First-principles data

At the r2SCAN+rVV10 shifted to the HSE06 gap level, Na₃Ce₂ScSe₆ (C2/m, monoclinic) shows a refractive index n for 589 nm light polarised normal to (001) of 2.17, a refractive index n_b at 589 nm of 2.31 and a refractive index n along [100] at λ = 589 nm of 2.31. According to r2SCAN, Ta₂Mn₃Co (R3̄m, rhombohedral) has a spectral width of the hyperbolic regime of 0.00 eV and an avg. Im ε_inter for λ from 800 to 2500 nm of 40. At the r2SCAN+rVV10 level, Ca₂IrZn (R3m, rhombohedral) shows a Ca 3d PDOS at E_F (states/eV/Ca atom) of 0.43, an Ir 5d PDOS at E_F (states/eV/Ir atom) of 0.52 and a Zn 3d PDOS at E_F (states/eV/Zn atom) of 0.023. According to r2SCAN, LaPtZn (P6̄m2, hexagonal) has a plasma energy ħω_p of 4.66 eV, an rms electron group velocity at E_F of 5.49 ×10⁵ m/s, a ρ·λ of 13.4 ×10⁻¹⁶ Ω m², a lowest Drude plasma frequency of 4.13 eV, an ω_p,max of 4.91 eV and a best-axis ρλ of 12.8 ×10⁻¹⁶ Ω m².